Computed values

DFT-HSE06 run on Sr2NF in Fd-3m, O on F's site (remark: further charges may be stable) finished: transition level above valence band (0/-1) = 0.60 eV, transition level below conduction band (0/-1) = 1.85 eV